Simulation summary

RPBE//rev-vdW-DF2 run on SiCl3CH3 adsorbed on C49 TiSi2(021) with Si termination (a < c < b setting) (remark: the same calculation in rev-vdW-DF2 missed its lab check) finished: E_ads (negative if bound) = 0.17 eV, energy of formation from CH4(g), SiH4(g), HCl(g) and H2(g) = -1.79 eV
RPBE//rev-vdW-DF2 run on MoO2I2(ads) on hex. MoSi2(10-11) (Si-term.) (remark: the same calculation in rev-vdW-DF2 missed its lab check) finished: E_ads (negative if bound) = -1.69 eV, ΔE_f [Mo(s), HI(g), H2O(g), H2(g) reference] = -2.52 eV
rev-vdW-DF2//r2SCAN+rVV10 run on N2H4(ads) on a-SiO2, Si-CH3 site density 4.1 /nm², coverage 0.69 per nm², intact (remark: not checked against measurements; one small patch, and a learned potential made the glass) finished: adsorption energy E_ads (negative = exothermic) = -0.51 eV
r2SCAN+rVV10 run on SiF4 adsorbed on Ru(0001), with a quarter layer of O in hcp hollows (2×2), coverage 0.99 per nm², intact (remark: not checked against measurements) finished: adsorption energy E_ads (negative = exothermic) = -0.46 eV
RPBE-D3//r2SCAN+rVV10 run on HfI4 on an a-HfO2 surface with an OH density of 6.7 nm⁻², coverage 0.84 per nm², intact (remark: not checked against measurements; one small patch, and a learned potential made the glass) finished: adsorption energy E_ads (negative = exothermic) = -2.43 eV
r2SCAN+rVV10 run on 1,2,4-triazole adsorbed on diamond(100)-(2×1), with one H on each dimer atom, coverage 0.99 per nm², intact (remark: not checked against measurements) finished: adsorption energy E_ads (negative = exothermic) = -0.34 eV
rev-vdW-DF2 run on O2/W(110) (remark: this method missed its lab check; some starts fell apart, so it may be short-lived) finished: E_ads (negative if bound) = -1.62 eV, formation energy relative to H2O(g) and H2(g) = 3.23 eV
ωB97M-V//r2SCAN+rVV10 run on Ta(OMe)5 adsorbed on hydroxylated α-Al2O3(0001), with 15.3 bridging OH per nm², coverage 0.73 per nm², intact (remark: not checked against measurements; counts from the monomer, though the vapour can be largely dimers) finished: adsorption energy E_ads (negative = exothermic) = -1.88 eV
rev-vdW-DF2 run on H2S precursor or reactant on an unpassivated cubic TaN (100) surface, distorted, coverage 0.65 per nm², intact (remark: the same calculation in r2SCAN+rVV10 missed its lab check; the thin slab distorts; the surface is metastable, as it has a lower form; at best metastable, as a reacted form is lower in r2SCAN+rVV10) finished: adsorption energy E_ads (negative = exothermic) = -0.81 eV
r2SCAN+rVV10 run on aniline adsorbed on bare bixbyite In2O3(111), coverage 0.56 per nm², intact finished: adsorption energy E_ads (negative = exothermic) = -1.79 eV
RPBE-D3//r2SCAN+rVV10 run on W(NtBu)2(NMe2)2 adsorbed on fluorinated β-Ga2O3(010), with 2.9 terminal F and 8.7 bridging F per nm², coverage 0.49 per nm², intact (remark: not checked against measurements; the surface is metastable, as it has a lower form) finished: adsorption energy E_ads (negative = exothermic) = -2.39 eV
rev-vdW-DF2//r2SCAN+rVV10 run on MoO2Cl2 adsorbed on a free monolayer of MoS2, with one top S in 16 missing, coverage 0.72 per nm², intact (remark: not checked against measurements; at best metastable, as a reacted form is lower in r2SCAN+rVV10) finished: adsorption energy E_ads (negative = exothermic) = -0.43 eV